First-principles data

LAK on r²SCAN geometries predicts that an O atom (bonded to 2 In and 1 Zn; 3.25 Å from the defect) at interstitial H (charge -1; as H on metal; nearest metals Ga at 1.6 Å, Zn at 2.0 Å, In at 2.7 Å, Zn at 3.0 Å and Zn at 3.3 Å) in amorphous InGaZnO_x (In/Ga/Zn molar ratio 4/2/3) (remark: such values missed their lab check; a learned potential made the glass; usually not the lowest form at this charge) has a NQCC C_Q for ¹⁷O of -5.24 MHz.
HSE06 + Boltzmann transport with a constant mean free path gives LuSi (Cmcm) (r2SCAN structure, axes c < a < b) (remark: the same calculation in r2SCAN missed its lab check; so anisotropic that a polycrystal's value can lie far from the mean) an ordinary RH at 295 K (H ∥ a, low-field limit, negative if electron-like) of 0.197 ×10⁻¹⁰ m³/C, an ordinary Hall coefficient R0 at 295 K in a weak field parallel to b (negative for electron-like carriers) of 0.471 ×10⁻¹⁰ m³/C, a RH (ordinary, B → 0, B ∥ c, T = 295 K, negative if electron-like) of 0.782 ×10⁻¹⁰ m³/C and a directional mean of the ordinary Hall coefficient for ωcτ ≪ 1 at 295 K (RH < 0 for electrons) of 0.483 ×10⁻¹⁰ m³/C.
PBEsol on r²SCAN geometries predicts that an extra Mo atom in amorphous Pd80Si20 (relaxed from the largest voids, mean over sites) (remark: the same calculation in r2SCAN missed its lab check; a learned potential made the glass; the electronic state varies in some hops; single hops understate the barrier to diffusion) has a lowest barrier for a single hop of 0.97 eV.
ωB97M-V/SMD//B3LYP-D4 predicts that acid hydrolysis of the Si–O bond in Si(OH)₃-OSn(OH)₃ (tin silicate cluster model) with H₃O⁺ in aqueous solution (with 3 extra explicit water molecules and 1 M etchant, via an associative route) (remark: this method missed its lab check; the change with temperature is unreliable; the metal has fewer neighbors than in many solids, so may react far more easily than its film; the metal may hold too few waters; forms with a further bridge, which can be much lower, were left out) has a ΔG‡ at 80 °C (maximum rise in G from the reactants or any prior minimum) of 65.8 kJ/mol, a log10 k (Eyring, per bond, k in s⁻¹, 80 °C, 1 M etchant) of 3.1, a ΔG‡ at 160 °C (maximum rise in G from the reactants or any prior minimum) of 69.0 kJ/mol and a log10 k (Eyring, per bond, k in s⁻¹, 160 °C, 1 M etchant) of 4.6.
optB88-vdW//r²SCAN+rVV10 gives the reaction Mo(PhEt)2 → Mo(PhEt)* + PhEt* (Mo(PhEt)2 = bis(ethylbenzene)molybdenum) at a full inhibitor layer of aniline (bound by aniline → C6H6N* + ½ H2; 4.5 per nm²), less one molecule per cell, on bare TiN(100) surface (1.78 nm² supercell) (remark: not checked against measurements; from a constrained structure, not a true saddle) an activation barrier from the adsorbed state of 5.38 eV.
r2SCAN meta-GGA gives trigonal SiO₂ (P3₁21) (alpha-quartz lattice, isotropic in-plane tensile strain on (0001), stress-free in the perpendicular direction) a relative volume change at 0.8% biaxial strain of 1.4 %, a relative volume change at 2% biaxial strain of 3.5 %, a relative volume change at 4% biaxial strain of 7.3 %, a relative volume change at 5% biaxial strain of 9.2 %, a relative volume change at 5.5% biaxial strain of 10.1 % and a relative volume change at 6% biaxial strain of 10.8 %.
rev-vdW-DF2 on r²SCAN+rVV10 geometries predicts that V/1T-PtSe₂ monolayer with one upper-face Se monovacancy (one V atom, no substrate) (remark: not checked against measurements) has a penetration barrier from above, relative to the landing site of 2.43 eV.
r²SCAN+rVV10 gives a free-standing (-101) film of 8 cation layers cut from monoclinic (P21/c) HfO2 (with 5 H2O taken up on each face per 35 Å² cell) (remark: not checked against measurements; some molecules are loosely bound and turn easily; sensitive to the arrangement of H) a layer-averaged cation Bader charge (cation layer 1, numbered from the side with the higher vacuum level) of 2.65 e, a layer-averaged cation Bader charge (cation layer 2, numbered from the side with the higher vacuum level) of 2.65 e, a layer-averaged cation Bader charge (cation layer 3, numbered from the side with the higher vacuum level) of 2.65 e, a layer-averaged cation Bader charge (cation layer 4, numbered from the side with the higher vacuum level) of 2.65 e, a layer-averaged cation Bader charge (cation layer 5, numbered from the side with the higher vacuum level) of 2.65 e and a layer-averaged cation Bader charge (cation layer 6, numbered from the side with the higher vacuum level) of 2.65 e.
rev-vdW-DF2//PBE0-D3(BJ) predicts that the gas-phase reaction Ta2(CH3O)10 → 2 Ta(CH3O)5 (remark: not checked against measurements) has a ΔH_298 of dissociation of 131.8 kJ/mol.
LAK gives D022 NbGa₃ (r2SCAN-relaxed structure) a ρ₀λ product along a (constant mean free path approximation) of 64.6 ×10⁻¹⁶ Ω m², a ρλ along the c axis at constant λ of 45.3 ×10⁻¹⁶ Ω m² and a resistivity times electron mean free path (same λ for all states, from the directional mean of the conductivity) of 56.6 ×10⁻¹⁶ Ω m².
TASK on r²SCAN geometries gives P-doped Si₃Ge (P-4m2) with 4.17% of the Si sites substituted (1.5×10²¹ cm⁻³) (ordered alloy, periodic array of neutral dopants, site beside 4 Si, at the undoped r2SCAN lattice, site symmetry -42m, no spin-orbit coupling) (remark: not checked against measurements; another form is close in energy, and other methods may prefer it) a Fermi level relative to the conduction band minimum in the rigid-band model of the undoped host with the same number of electrons of 0.611 eV and an electronic density of states at EF from the undoped band structure, rigidly filled with the same number of conduction electrons of 6.1e+21 per eV per cm³.
HSE06 hybrid DFT predicts that a vacancy of Si next to interstitial F in 4H-SiC (P63mc) (4H polytype, charge -2, spin 1/2, on the quasi-cubic site of Si, about Cs symmetry, nucleus: C with 3 Si at 1.82 to 1.83 Å, with the most spin) has a ¹³C hyperfine A-tensor eigenvalue closest to zero of 33.8 MHz, an intermediate-magnitude principal value of the ¹³C hyperfine tensor of 33.9 MHz, a largest-magnitude principal value of the ¹³C hyperfine tensor of 217 MHz and a core contribution to A_iso(¹³C) of -70.6 MHz.
HSE06-D3(BJ)//r²SCAN+rVV10 gives the reaction Ga(CH3)3(g) + H* → Ga(CH3)2* + CH4(g) (exchange with a surface group; the molecule's C atom bonds to the surface group's H atom, and the rest of the molecule stays on the surface) at a surface N atom on AlN(000-1) with adsorbed H (three out of four top-layer atoms carry H, 1.00 nm² simulation cell) (remark: not checked against measurements) an activation energy from the adsorbed state of 1.51 eV, an apparent barrier referenced to separated reactants of -0.41 eV and a reverse barrier from the adsorbed products of 0.67 eV.
r²SCAN+rVV10 predicts that a gain peak (mostly the antisymmetric deformation of CH3 bonded to Si) in the infrared difference spectrum (after less before, reacting groups only, field normal to the surface, 20 cm-1 line width) of the step SiMe3Cl → SiMe3* + Cl* on unpassivated Si(100) reconstructed into asymmetric dimers with p(2×2) periodicity (cell area 1.2 nm²) (remark: not checked against measurements; this method's intensities are noisy on Si and Ge, and weak ones by twofold or more; the product may have lower forms) has an infrared intensity per cell of a single line as high as the gain peak of 2.2 km/mol.
optB88-vdW//rev-vdW-DF2 gives adsorbed Zn(C₂H₅)F on Ir(111) (remark: the same calculation in rev-vdW-DF2 missed its lab check on binding energies; some starts fell apart, so it may be short-lived) a G_ads (harmonic), 10 Pa, 200 °C of -0.21 eV, a G_ads (harmonic), 10 Pa, 300 °C of 0.03 eV and a G_ads (harmonic), 10 Pa, 400 °C of 0.26 eV.
r2SCAN meta-GGA gives a Zn atom (neighbours O at 1.92, 1.93, 2.06 and 2.18 Å; nearest metal Zn at 2.86 Å; 2.28 Å from the defect) at an O vacancy (charge +2; the missing O was bonded to 1 In, 1 Ga and 2 Zn; nearest metals Zn at 2.1 Å, In at 2.2 Å, Zn at 2.3 Å, Ga at 2.6 Å and Ga at 3.6 Å) in melt-quenched amorphous InGaZnO₄ (quench rate 3 K/ps) (remark: such values missed their lab check; a learned potential made the glass; includes a lasting rearrangement of the glass; the sign means little, as η is near 1) a C_Q(⁶⁷Zn) of -19.8 MHz and an EFG asymmetry parameter η of 0.91.
HSE06 (relaxed in HSE06) + transition-state theory with r²SCAN prefactors gives interstitial H in amorphous In-Zn oxide (In:Zn = 5:1) (remark: a learned potential made the glass; the activation energy is too high, to judge by measurements) a standard deviation across samples of the Arrhenius activation energy of defect diffusion, charge state +1, 100 to 400 °C of 0.14 eV.
r²SCAN+rVV10 gives Ti-substituted Pca2₁ HfO₂, 25% of cation sites (zero stress, single Hf₂₄Ti₈O₆₄ SQS, homogeneous polarization switching via Pbcm, O ions crossing the cation planes) (remark: this method missed its lab check; real films switch at far lower fields) an ideal coercive field from the steepest point of the switching energy profile, forward of 14.2 MV/cm and an intrinsic coercive field from the maximum slope of the switching path, backward of 14.2 MV/cm.
ωB97M-V//ωB97X-D3(BJ) gives the unimolecular gas-phase decomposition of CoF(CO)₃ to CoF(CO)₂ + CO (remark: not checked against measurements; a ground state's spin is unsure) a bond dissociation energy (BDE) at 0 K of 0.79 eV.
r2SCAN meta-GGA gives an In atom (with a share of the trapped electrons; neighbours O at 2.19, 2.28, 2.39 and 2.47 Å; nearest metal In at 2.80 Å; 2.52 Å from the defect) at interstitial H (charge -1; as a hydroxyl; nearest metals Zn at 2.2 Å, In at 2.5 Å, In at 2.6 Å, Ga at 2.7 Å and Zn at 2.7 Å) in amorphous InGaZnO_x (In/Ga/Zn molar ratio 2/2/1) (remark: not checked against measurements; a learned potential made the glass; metals trap two of the electrons, and in HSE06 such forms are almost never as stable as charge +1; includes a lasting rearrangement of the glass; without the cell's charged background, about 0.2 eV higher per unit of positive charge; with the core hole its sign may differ) an initial-state In 1s core-level binding energy shift relative to the In average in the defect-free film of 0.64 eV and a change in the atom's initial-state In 1s binding energy on introducing the defect of 0.43 eV.
HSE06 on r²SCAN+rVV10 geometries predicts that 5L WSe₂ (AbA BcB AbA CaC AcA) (atomic planes listed from the bottom, A/B/C for anions and a/b/c for cations) (remark: not checked against measurements) has a site-averaged electrostatic potential difference φ_2 − φ_1 (layers indexed bottom to top) of -35.8 mV, a site-averaged electrostatic potential difference φ_3 − φ_2 (layers indexed bottom to top) of 44.9 mV, a site-averaged electrostatic potential difference φ_4 − φ_3 (layers indexed bottom to top) of 45.0 mV and a site-averaged electrostatic potential difference φ_5 − φ_4 (layers indexed bottom to top) of -7.1 mV.
ωB97M-V/SMD//B3LYP-D4 gives the aqueous SiF₃-GeH₃ + HF₂⁻ reaction (Si–Ge cleavage, SiGe cluster model) (with 3 extra explicit water molecules and 1 M etchant, via an associative route) (remark: this method missed its lab check; ωB97M-V's barriers for Ge and SiGe are far above those from measured etch rates) a ΔG‡ at 25 °C (maximum rise in G from the reactants or any prior minimum) of 37.2 kJ/mol, a log10 k (Eyring, per bond, k in s⁻¹, 25 °C, 1 M etchant) of 6.3 and a common logarithm of the per-bond second-order rate constant k2 in L mol⁻¹ s⁻¹ (Eyring theory, 25 °C, infinite dilution) of 8.6.
CCSD(T)//PBE0-D3(BJ) gives the gas-phase reaction Ga(nBu)Cl2 → GaHCl2 + C4H8 (C4H8: 1-butene) (remark: the same calculation in ωB97M-V missed its lab check) a one-step activation enthalpy at 298 K of 175.9 kJ/mol.
transition-state theory on optB88-vdW//r²SCAN+rVV10 predicts that the reaction MoCl5 → MoCl4* + Cl* at a full inhibitor layer of dichlorodimethylsilane (bound by SiMe2Cl2 + H* → SiC2H6Cl* + HCl; 3.6 per nm²), less one molecule per cell, on amorphous Al2O3 with 7.2 OH per nm² (1.11 nm² cell, gas at 10 Pa) (remark: not checked against measurements; in the adsorbed product the ligand only bridges to the surface; one patch of a glass that a learned potential made; the product can fall back, so it assumes a further step that takes 1 s; the slab has a lower form; with estimated vibrations) has a log10 of the net rate per site in s⁻¹ at 250 °C, ignoring competing reactions of -12.3, a log10 of the net rate per site in s⁻¹ at 400 °C, ignoring competing reactions of -12.7 and a log10 of the net rate per site in s⁻¹ at 550 °C, ignoring competing reactions of -12.9.
ωB97X-D3(BJ) gives gaseous TaCl3(OMe)⁺ (singlet, cation of: trichloro(methoxo)tantalum) a zero-point vibrational energy of 1.268 eV.
rev-vdW-DF2 predicts that adsorbed SiI₂N(C(CH₃)(NCH₃))(CH₃) on the Si-terminated CoSi₂(111) surface has a r_max(Si–I), adsorbate-internal bonds of 2.58 Å.
DFT-LDA gives B1-phase GaN with Zn occupying 25% and Zr occupying 25% of cation sites (zero external stress, random alloy modelled by one Ga₂₄Zn₁₂Zr₁₂N₄₈ SQS) (remark: the same calculation in r2SCAN+rVV10 missed its lab check) a ΔE relative to wurtzite of 352.9 meV per formula unit.
HSE06 (relaxed in HSE06) gives missing oxygen atom in amorphous In-Ga oxide with an In-to-Ga atomic ratio of 2:1 (180-atom supercell, sample 2, EF at the CBM, referenced to ½O₂) (remark: a learned potential made the glass; not checked against measurements; the highest saddle's energy is only estimated) an E_f + Em (lowest formation energy, long-range migration barrier), q = +2 of 3.01 eV.
HSE06 (relaxed in HSE06) + transition-state theory with r²SCAN prefactors predicts that oxygen vacancy (V_O) in amorphous indium gallium zinc oxide with In:Ga:Zn = 4:1:1 (remark: a learned potential made the glass; not checked against measurements) has a standard deviation across samples of the Arrhenius activation energy of defect diffusion, charge state +2, 100 to 400 °C of 0.28 eV.
transition-state theory on optB88-vdW//r²SCAN+rVV10 predicts that the reaction [C2H3O2]* + Mo(C6H6)2 → [C2H3O2]Mo(C6H6)* + C6H6 at a full inhibitor layer of acetic acid (bound by AcOH + NH2* → C2H3O2* + NH3; 4.3 per nm²) on NH₂/NH-terminated amorphous Si₃N₄ (4.3 NH₂/nm², 4.3 NH/nm²) (surface cell area 1.16 nm², p = 10 Pa) (remark: not checked against measurements; from a constrained structure, not a true saddle; its edge-sharing tetrahedra may be unusually reactive; one patch of a glass that a learned potential made; the slab has a lower form; the true top may be higher; with estimated vibrations) has a log k (base 10, k in s⁻¹) for the surface reaction from the adsorbed state at 250 °C of 4.5.
RPBE on rev-vdW-DF2 geometries gives Cr adatom on free-standing 1L 1H-TaS₂ with one top-face S atom exchanged for O (remark: the same calculation in r2SCAN+rVV10 missed its lab check) a binding strength at the deepest site, measured from the isolated atom (positive if bound) of 2.97 eV, a relative energy of the permeation transition state (reference: isolated atom) of -0.22 eV, an energy of the most strongly bound site measured from the adatom state on the pristine sheet of -0.09 eV and an energy change from an adatom on the pristine sheet to the transition state for crossing the sheet of 2.67 eV.
LAK on r²SCAN geometries predicts that an O atom (bonded to 4 In; 3.89 Å from the defect) at an O vacancy holding two H (charge +2; as one H on metal and a hydroxyl; the missing O was bonded to 3 In and 1 Ga; nearest metals Ga at 1.8 Å, In at 2.3 Å, In at 2.3 Å, In at 2.3 Å and In at 3.5 Å) in amorphous InGaZnO_x (In/Ga/Zn molar ratio 5/1/3) (remark: such values missed their lab check; a learned potential made the glass) has a NQCC C_Q for ¹⁷O of 2.76 MHz.